DFT results

* Ca₃SbN(130) surface (Cmcm): r²SCAN surface energy 0.5 J/m²
* MgGa₂Al₂O₇(30-1) surface (P2₁/m): r²SCAN surface energy 1.4 J/m²
* Zr₆N₅(131) surface (C2/m): r²SCAN surface energy 1.6 J/m²
* AcSCl(111) surface (F-43m): r²SCAN (remark: may be polar) surface energy 0.6 J/m²
* GdHg₈Zn₇PSe₈S₇(11-23) surface (R3m): r2SCAN+rVV10 surface energy 0.5 J/m²
* Mg3BeGa5 (P321), (20-21) surface: r²SCAN surface energy 1.0 J/m²
* TeSeO₄(100) surface (Pmc2₁): r²SCAN (remark: perhaps lowered by a distortion) surface energy 1.3 J/m²
* Hf₂Zr₅B₄N₄(10-15) surface (P3m1): r²SCAN surface energy 2.2 J/m²